Computed values

PuTe in Fm-3m, (110) surface, 8.7 Å film by DFT (LDA) (remark: doubtful: it includes the strain energy of another functional's geometry) => specific surface energy 1.06 J m-2
Hf5MoFe4 in P4/mmm, (110) surface, 6.6 Å film by DFT-r2SCAN => specific surface energy 2.19 J m-2
Cu2GeSSe2 in Imm2, (100) surface, 11.7 Å film by mBEEF (remark: doubtful: it includes the strain energy of another functional's geometry) => specific surface energy 0.27 J m-2
NiAgAl3 intermetallic in No. 160, (11-20) face, 7.1 Å thick film by DFT-PBEsol => specific surface energy 1.28 J m-2
barium cobalt nitride (Ba2CoN2) in No. 139, (001) face, 6.3 Å thick film by SevenNet-0 (machine-learned potential) => specific surface energy 0.19 J m-2
vanadium nitride (VN) in No. 109, (110) face, 6.6 Å thick film by DFT (LDA) (remark: doubtful: it includes the strain energy of another functional's geometry) => specific surface energy 3.81 J m-2
Y2ZnIn intermetallic in No. 123, (110) face, 10.1 Å thick film by DFT-r2SCAN => specific surface energy 1.09 J m-2
barium indium oxide (Ba4InO) in No. 88, (001) face, 18.0 Å thick film by DFT-r2SCAN => specific surface energy 0.36 J m-2
NaBi3O4Br2 in Amm2, (110) surface, 7.8 Å film by N12 (remark: doubtful: it includes the strain energy of another functional's geometry) => specific surface energy 0.47 J m-2
Ti4TaAl5 intermetallic in No. 10, (110) face, 7.7 Å thick film by DFT-PBEsol => specific surface energy 2.24 J m-2
Y3Ag2Al intermetallic in No. 164, (10-10) face, 8.7 Å thick film by DFT-r2SCAN => specific surface energy 1.16 J m-2
Li8Pb3 intermetallic in No. 12, (110) face, 4.0 Å thick film by r2SCAN+rVV10+SOC => specific surface energy 0.66 J m-2
LaIn3Bi2 intermetallic in No. 15, (001) face, 9.2 Å thick film by DFT-r2SCAN => specific surface energy 0.29 J m-2
Ag2ZnIn intermetallic in No. 139, (100) face, 8.3 Å thick film by GAM (remark: doubtful: it includes the strain energy of another functional's geometry) => specific surface energy 0.67 J m-2
Ca2 I1 N2 (010) in No. 15, 8.1 Å thick film by DFT (LDA) (remark: doubtful: it includes the strain energy of another functional's geometry) => specific surface energy 0.74 J m-2
cesium mercury fluoride (Cs2HgF4) in No. 139, (001) face, 7.1 Å thick film by DFT-r2SCAN => specific surface energy 0.15 J m-2
TmAu2 intermetallic in No. 139, (001) face, 4.5 Å thick film by DFT-PBEsol => specific surface energy 1.11 J m-2
BaTlAs in P3m1, (11-20) surface, 9.2 Å film by DFT-HSE06 (remark: doubtful: it includes the strain energy of another functional's geometry) => specific surface energy 0.41 J m-2
Cs2BaCd2Se4 in C2/m, (010) surface, 8.9 Å film by DFT-r2SCAN => specific surface energy 0.45 J m-2
Zr4RuRh intermetallic in No. 123, (101) face, 12.5 Å thick film by DFT-HSE06 (remark: doubtful: it includes the strain energy of another functional's geometry) => specific surface energy 2.08 J m-2
Al2 Ge1 Te1 (110) in No. 122, 14.8 Å thick film by PET-OMat-S (machine-learned potential) => specific surface energy 0.54 J m-2
magnesium scandium nitride (MgSc2N) in No. 194, (10-10) face, 8.3 Å thick film by DFT-PBEsol => specific surface energy 1.49 J m-2
Ti5WCo4 intermetallic in No. 123, (110) face, 4.3 Å thick film by SevenNet-l3i5 (machine-learned potential) => specific surface energy 1.73 J m-2
B2 DyCd (110), 5.3 Å thick film by MACE-MPA-0 (machine-learned potential) => specific surface energy 0.84 J m-2